Calculated properties

compound & system & functional & remark & energy gained by binding H, relative to interstitial H 5.7 Å into a-Si$_3$N$_4$, for E$_F$ at the centre of the Al$_{0.25}$Ga$_{0.75}$N gap [eV] \\
\hline
Si₂=N• dangling bond with added H near the polar-face Si$_3$N$_4$/Al$_{0.25}$Ga$_{0.75}$N interface & 5.4 Å inside a-Si$_3$N$_4$, from interface 1, the metal face (0001) of Al$_{0.25}$Ga$_{0.75}$N against Si$_3$N$_4$ & HSE06 & one site in one model; a lower structure may be missing; not checked against measurements & 2.24 \\